WMoTe₄, two-dimensional (2D) nanosheet, biaxial in-plane strain ε = +1.2% | PBE | ionization energy: 4.86 eV
Bi5SbSe4Te5 (Cm), -1.2% biaxial strain in the (001) plane | SevenNet-l3i5+D3(BJ) (machine-learned potential) | energy relative to the unstrained cell: 1.468 meV/atom | mean in-plane stress, positive in tension: -0.640 GPa
SnSi2Ge3 (Cm) | PBEsol | lattice constant a: 17.67 Å | lattice constant b: 4.044 Å | lattice constant c: 8.110 Å | density: 4.627 g/cm³ | mean distance to the nearest neighbour: 2.431 Å | β of the conventional cell: 103.4 °
orthorhombic HfSnO₄ (Cmmm, no. 65), -0.75% (001) biaxial strain | LDA | energy relative to the unstrained cell: 1.512 meV/atom | mean in-plane stress, positive in tension: -2.711 GPa